First-principles data

Task: estimate the r²SCAN result for AlCu3 [I4/mmm, #139] (spin-orbit: if heavy).
Answer: ρ_ph(300 K) along the best-conducting direction (r2SCAN, SOC-corrected where applicable) 4.17 μΩ·cm, maximum-to-minimum directional resistivity ratio from r2SCAN with any spin-orbit coupling correction 1.11, r2SCAN Ziman electron-phonon resistivity at 77 K, SOC-corrected where applicable 0.65 μΩ·cm, phonon-limited TCR at room temperature (r2SCAN, including any SOC correction) 0.368 % per K, τ_Drude (300 K, r2SCAN, SOC-corrected where applicable) 14.8 fs and plasma frequency (r2SCAN, with any SOC correction) 8.77 eV

Experiment gives NbO2 (P42/mnm) a density of 5.9 g/cm³ (rutile type). Experiment gives NbO2 (tetragonal, I41/a) a cohesive energy of 6.9272 eV per atom (0 K).
Task: estimate the r²SCAN result for rutile NbO2.
Answer: mass density 5.87 g/cm3, formation energy with respect to competing phases 51 meV/atom, crystal binding energy relative to isolated atoms 6.78 eV per atom and electronic density of states at the Fermi level N(E_F) 0.48 per eV per atom

Task: estimate the r2SCAN with independent particles and r2SCANh's gap result for MgO4W [C2/m, #12] (gap: own, wavelength: 589, thickness: 500).
Answer: spread in the absorption edge across light polarizations 0.44 eV, absorption coefficient at 589 nm 0.00 per μm, photovoltaic efficiency limit for an absorber thickness of 500 nm 0.0 %, high-frequency dielectric constant ε_∞ in the independent-particle approximation 4.07 and V_d 24.3

Q: What does HSE06 give for Al2MgO10Ti3 [Amm2, #38]?
A: The computed E_g (direct) is 4.52 eV.

Measurements on Al2O3 (phase not stated) find a density of 3.99 g/cm³ (theoretical density) and a cohesive energy of 730 kcal/mol.
Task: estimate the r²SCAN result for Al2O3 [C2/m, #12].
Answer: mass density 2.58 g/cm3 and crystal binding energy relative to isolated atoms 6.38 eV per atom

Task: estimate the r²SCAN result for HoAlB4 [P6/mmm].
Answer: Drude plasma frequency calculated with r2SCAN 5.62 eV, line resistivity at 8 nm linewidth and 300 K (square cross-section, r2SCAN) 18.9 μΩ·cm, phonon-limited resistivity at 77 K from the Ziman formula (r2SCAN) 1.33 μΩ·cm, Drude relaxation time at room temperature (r2SCAN) 12.0 fs, temperature coefficient of the phonon-limited resistivity at room temperature 0.463 % per K and ρ_max/ρ_min over crystal directions in r2SCAN 1.78

Q: What does r²SCAN give for wurtzite BeTe (temperature: 300)?
A: The c-axis κ_lat at room temperature from first-principles Boltzmann transport (r²SCAN) is 58.06 W/m·K.

Q: What does Boltzmann equation in r2SCAN+rVV10 give for Cs5SnBi2P [P21/c]?
A: The wave-like tunneling fraction of the lattice thermal conductivity at room temperature from the Boltzmann transport equation with r2SCAN is 34.66 %, the ratio of maximum to minimum directional lattice thermal conductivity at room temperature from the Boltzmann transport equation with the r2SCAN functional is 1.31, the κ_lat along the lowest-conductivity axis (T = 300 K, BTE, r²SCAN) is 0.28 W/m·K, the mean relative phonon linewidth at room temperature (BTE, r2SCAN) is 4.05 % and the isotropically averaged lattice contribution to the thermal conductivity at room temperature (vdW-corrected r2SCAN) is 0.32 W/m·K.

Q: What does HSE06 give for CaV4O11 [Cmcm]?
A: The computed bandgap is 3.78 eV.

Task: estimate the Boltzmann equation in r2SCAN result for zinc-blende Sn0.5Si0.5 (temperature: 300).
Answer: average lattice thermal conductivity at room temperature from the Boltzmann transport equation with r2SCAN 81.52 W/m·K, κ_lat along the lowest-conductivity axis (T = 300 K, BTE, r²SCAN) 81.52 W/m·K, ratio of maximum to minimum directional lattice thermal conductivity at room temperature from the Boltzmann transport equation with the r2SCAN functional 1.00, mean relative phonon linewidth at room temperature (BTE, r2SCAN) 0.13 % and wave-like tunneling fraction of the lattice thermal conductivity at room temperature from the Boltzmann transport equation with r2SCAN 0.31 %

Q: What does r²SCAN give for CLiSi [P-3m1, #164]?
A: The net magnetic moment μ is 0.00 μB/atom.

Q: What does r2SCAN+rVV10 give for BLiO2 [Pnma, #62]?
A: The net magnetic moment μ is 0.00 μB/atom.

Q: What does r2SCAN+rVV10 give for CoS2Zn [Pmc21, #26]?
A: The net magnetic moment μ is 0.00 μB/atom.

Q: What does r²SCAN give for a Nb8Zr(100) slab [I4/mmm, #139]?
A: The specific surface energy is 2.14 J/m^2.

Q: What does r²SCAN give for the (101) surface of Ti5Pt5AlGe2Si2 [I-4m2]?
A: The specific surface energy is 2.03 J/m^2.

Q: What does r²SCAN give for NOsV3 [Pm-3m, #221]?
A: The solar-weighted absorptance of a planar surface is 35 %, the visible light transmission (VLT) at 10 nm film thickness is 18 %, the localised surface plasmon Q factor (−ε_1/ε_2) for 633 nm light is 0.02, the R at 633 nm is 54 %, the mean interband contribution to Im ε between 800 and 2500 nm is 67.4 and the mean absorption cross section per unit volume of a small sphere in water at wavelengths from 700 to 1350 nm is 3.1 μm² per μm³.